Computed values

Compound & Symmetry & System & Functional & Remark & Result \\
\hline
MgO & Fm-3m & interstitial H, charge -1, atom: Mg with 1 H at 1.76 Å and 6 O at 2.14 to 2.25 Å, 1.8 Å from the defect & HSE06 ΔSCF on r²SCAN geometries & such values missed their lab check, which had only other elements; the frozen core may make Mg's shifts 10 to 20% too large & Mg 2p core-level shift relative to the perfect crystal -0.41 eV \\
α-quartz SiO$_2$ & P3$_2$21 & As–Mg complex ($\mathrm{As_{Si}}$–$\mathrm{Mg_{Si}}$), charge -1, atom: Mg with 4 O at 1.86 to 1.99 Å, part of the defect & PBEsol ΔSCF on r²SCAN geometries & such values missed their lab check, which had only other elements; the frozen core may make Mg's shifts 10 to 20% too large & Mg 2p binding energy minus that of magnesium substituting for silicon in charge state -2 1.26 eV \\
zincite (ZnO) & - & Mg–Si complex ($\mathrm{Mg_{Zn}}$–$\mathrm{Si_{Zn}}$), charge +2, atom: Mg with 4 O at 1.94 to 2.06 Å, part of the defect & PBEsol ΔSCF on r²SCAN geometries & such values missed their lab check, which had only other elements; the frozen core may make Mg's shifts 10 to 20% too large & Mg 2p binding energy minus that of magnesium substituting for zinc in charge state 0 1.12 eV \\
4H-SiC & P6$_3$mc & Mg–H complex ($\mathrm{Mg_{Si}}$–$\mathrm{H_{i}}$), 4H polytype, charge -1, on the Si site with 4 C at 1.88 to 1.89 Å, atom: Mg with 1 H at 1.73 Å and 4 C at 2.00 to 2.55 Å, part of the defect & HSE06 ΔSCF on r²SCAN geometries & such values missed their lab check, which had only other elements; the frozen core may make Mg's shifts 10 to 20% too large & Mg 2p binding energy minus that of magnesium substituting for silicon in charge state -2 1.11 eV \\
InGaZnO$_4$ & P2/m & Mg–Si complex ($\mathrm{Mg_{Zn}}$–$\mathrm{Si_{Ga}}$), Ga and Zn ordered in rows, charge +1, atom: Mg with 5 O at 1.96 to 2.19 Å, part of the defect & r²SCAN ΔSCF & such values missed their lab check, which had only other elements; the frozen core may make Mg's shifts 10 to 20% too large & Mg 2p binding energy minus that of magnesium substituting for zinc in charge state 0 0.52 eV; initial-state contribution to the Mg 2p core-level shift relative to substitutional Mg on the Zn site in charge state 0 0.48 eV; core-hole screening contribution to the Mg 2p binding-energy shift with respect to substitutional Mg_Zn with charge 0 0.04 eV \\
anatase TiO2 & I41/amd & F on O's site next to Mg on Ti's site, charge -1, atom: Mg with 5 O at 1.99 to 2.10 Å and 1 F at 2.09 Å, part of the defect & r²SCAN ΔSCF & such values missed their lab check, which had only other elements; the frozen core may make Mg's shifts 10 to 20% too large & Mg 2p binding energy minus that of magnesium substituting for titanium in charge state -2 0.38 eV; initial-state contribution to the Mg 2p core-level shift relative to substitutional Mg on the Ti site in charge state -2 0.29 eV; core-hole screening contribution to the Mg 2p binding-energy shift with respect to substitutional Mg_Ti with charge -2 0.09 eV \\
ordered Hf$_{0.5}$Zr$_{0.5}$O$_2$ & Pc & Mg–N complex ($\mathrm{Mg_{Hf}}$–$\mathrm{N_{O}}$), polar orthorhombic phase, Hf and Zr in alternate (001) planes, charge +3, on the O site with 2 Hf at 2.04 to 2.13 Å and 1 Zr at 2.17 Å, atom: Mg with 6 O at 1.90 to 2.24 Å and 1 N at 2.44 Å, part of the defect & r²SCAN ΔSCF & such values missed their lab check, which had only other elements; the frozen core may make Mg's shifts 10 to 20% too large & Mg 2p binding energy minus that of magnesium substituting for hafnium in charge state -2 0.60 eV; initial-state contribution to the Mg 2p core-level shift relative to substitutional Mg on the Hf site in charge state -2 0.76 eV; core-hole screening contribution to the Mg 2p binding-energy shift with respect to substitutional Mg_Hf with charge -2 -0.16 eV \\
baddeleyite-type HfO$_2$ & - & Mg–Si complex ($\mathrm{Mg_{Hf}}$–$\mathrm{Si_{Hf}}$), charge -2, atom: Mg with 6 O at 1.98 to 2.19 Å, part of the defect & HSE06 ΔSCF on r²SCAN geometries & such values missed their lab check, which had only other elements; the frozen core may make Mg's shifts 10 to 20% too large & Mg 2p binding energy minus that of magnesium substituting for hafnium in charge state -2 -0.17 eV \\